DFT results

tetragonal Os1 Rh3 (P4/mmm, #123) by GGA-PBE => ΔE_f 0.02 eV/atom
trigonal Cu2 P2 Zr1 (P-3m1, #164) by r²SCAN => ΔE_f -0.78 eV/atom
tetragonal Ag2 Cu2 O3 (I41/amd, #141) by r²SCAN => ΔE_f -0.51 eV/atom
rhombohedral B6 Ba1 Ni12(0001) (R-3m, #166), nonmagnetic calculation by r²SCAN => surface energy γ 2.16 J m⁻²